First-principles data

1. reaction CNH2* → NH2* + C* on Al/Cu-terminated η2-CuAl(001) (axes b < c < a): rev-vdW-DF2 C-N bond length in the transition state (breaking bond) 2.32 Å, ν‡ (magnitude of the imaginary frequency, fixed slab) 263 cm^-1, net adsorbate charge at the transition state from Bader analysis -2.13 e, zero-point energy contribution to the forward activation barrier -0.11 eV
2. decomposition of surface-bound CH3N(CH2)CH2CH2N(CH3)CH3 to surface-bound CH3N(CH3)CH2CH2NCH3 and CH2 on aluminum-terminated NiAl(100): rev-vdW-DF2 (remark: the program warned about an electronic state) C-N bond length in the transition state (breaking bond) 2.42 Å, ν‡ (magnitude of the imaginary frequency, fixed slab) 194 cm^-1, net adsorbate charge at the transition state from Bader analysis -1.60 e, zero-point energy contribution to the forward activation barrier -0.14 eV
3. CH2CNCH* → CH2CN* + CH* on Co/Si-terminated CoSi2(110): rev-vdW-DF2 C-N bond length in the transition state (breaking bond) 2.25 Å, ν‡ (magnitude of the imaginary frequency, fixed slab) 241 cm^-1, net adsorbate charge at the transition state from Bader analysis -2.73 e, zero-point energy contribution to the forward activation barrier -0.07 eV